When the (1 0 0) SnGe₂Se₂Te surface (Cmc2₁, #36) (8.7 Å film) is calculated with vdW-DF2, the ionization potential is 5.05 eV.